PtSc6O12 [R-3], at 600 K
functional: DFT (r2SCAN)
frequency below which phonons contribute 50% of κL: 76 cm⁻¹
frequency below which phonons contribute 90% of κL: 326 cm⁻¹

NiP2O6 (nickel metaphosphate) [C2/c, no. 15], at T = 300 K
functional: r²SCAN+U
frequency below which phonons contribute 50% of κL: 88 cm⁻¹
frequency below which phonons contribute 90% of κL: 304 cm⁻¹

MnMgCa3O6 [R-3c, no. 167], at T = 600 K
functional: r²SCAN+U
frequency below which phonons contribute 50% of κL: 104 cm⁻¹
frequency below which phonons contribute 90% of κL: 327 cm⁻¹

K2Mg3Cl8 [C2/m], at 300 K
functional: r²SCAN+rVV10
frequency below which phonons contribute 50% of κL: 41 cm⁻¹
frequency below which phonons contribute 90% of κL: 127 cm⁻¹